Simulation summary

AlMe2Cl adsorbed on bare amorphous InGaZnO4, coverage 0.86 × 10¹⁴ cm⁻², molecular state
functional: r²SCAN+rVV10
remark: one small patch, and a learned potential made the glass; at best metastable, as a reacted form is lower in r2SCAN+rVV10
net Bader charge on the adsorbate: 0.15 e
vacuum level shift on adsorption: -0.15 eV